tetragonal Ge2HfV2Zr [I4mm]; MACE-MPA-0 (machine-learned potential); ΔH_f: -0.63 eV/atom
trigonal CGeSi6 [P3m1]; SG4; V/N: 17.6 Å³/atom
triclinic Ag2Br2HgI2 [P1], biaxial ε_∥ = +0.75%, (010) plane; r²SCAN; V/N: 35.3 Å³/atom
tetragonal BiO2Y2 [I4/mmm]; r²SCAN; a-axis length: 3.868 angstrom; unit cell dimension c: 13.49 angstrom; density: 6.892 g/cc; average distance from each atom to its closest neighbor: 2.491 angstrom; mean Bi–neighbor distance (20 nearest neighbors): 3.751 angstrom [experiment: a = 3.873, c = 13.186 Å (ThCr2Si2 type, polycrystal, reduced with Y, 75 mol% purity, powder XRD Rietveld)]
tetragonal K2N4TiW [I-4]; mBJ; computed bandgap energy: 2.53 eV
orthorhombic CsI2Li [Immm]; r²SCAN; computed bandgap energy: 4.39 eV
tetragonal Pd2V3 [I4/mmm]; PET-OMat-S (machine-learned potential); ΔH_f: -0.21 eV/atom
cubic AgIn5S8; HISS; V/N: 22.6 Å³/atom
monoclinic BiIn2SbTe6 [Cm], +2.25% [100]/[010] shear strain; r2SCAN+D3(BJ)+SOC (remark: doubtful: the k-mesh, or the interpolation on it, may be too coarse); near-Fermi-level density of states (DOS, window half-width ≈ 0.2 eV): 0.092 states/eV per atom
trigonal Pt2Se4Te2Zr [P3m1]; optB88-vdW; V/N: 25.1 Å³/atom
monoclinic HfS6TiZr [Cm]; rVV10; directionally averaged hole effective mass (harmonic mean): 0.647 m_0; highest Γ-point phonon frequency of the simulation cell: 333.9 cm-1
LuAuSSe [R-3m], on the lattice of LuAgSSe; r²SCAN; lowest optical phonon frequency at Γ (imaginary shown as negative): -81.93 cm-1; mean electronic dielectric constant ε_∞: 9.430; polarization-averaged long-wavelength refractive index: 3.071
monoclinic AgCsKSb [P21/m]; BEEF-vdW; K_0: 15 GPa
Ti3RuNiCu [P4mm]; r²SCAN; V/N: 14.0 Å³/atom
tetragonal AlMg2NbO6 [I4/m]; PBEsol (remark: without LO-TO splitting); maximum zone-center phonon frequency (no LO-TO splitting): 902 cm-1
orthorhombic Hf5Mo [Cmmm]; r²SCAN; a-axis length: 4.918 angstrom; b: 15.28 angstrom; unit cell dimension c: 3.368 angstrom; density: 12.97 g/cc; average distance from each atom to its closest neighbor: 2.870 angstrom; mean Hf–neighbor distance (12 nearest neighbors): 3.152 angstrom
tetragonal Ba2CdZn [P4/mmm]; r²SCAN; ρ_0 × λ (∥ c): 15.16 10⁻¹⁶ Ω m²
monoclinic GeSi [C2/m], 2 GPa; r²SCAN; lowest optical phonon frequency at Γ (imaginary shown as negative): 79.40 cm-1
orthorhombic SiZn3 [Cmmm], keeping the Cu3Si lattice; r²SCAN; average distance from each atom to its closest neighbor: 2.517 angstrom; average distance from the Zn site to its 12 nearest neighbors: 2.553 angstrom
cubic molybdenum mononitride [Pm-3m]; HSE06; near-Fermi-level density of states (DOS, window half-width ≈ 0.2 eV): 0.278 states/eV per atom
cubic Pb5Rh4Sn3 [P-43m], -1.2% uniaxial deformation along [110]; SevenNet-l3i5 (machine-learned potential); lowest optical phonon frequency at Γ (imaginary shown as negative): 29.59 cm-1
rhombohedral C2Cr2Nb [R-3m]; PBEsol; ΔH_f: -0.22 eV/atom
cubic Ba2CdIn [Fm-3m]; HSE06 (remark: without LO-TO splitting); maximum zone-center phonon frequency (no LO-TO splitting): 88 cm-1
orthorhombic GePb2SeTe2 [Imm2]; PBEsol; average electron effective mass: 0.12 m_0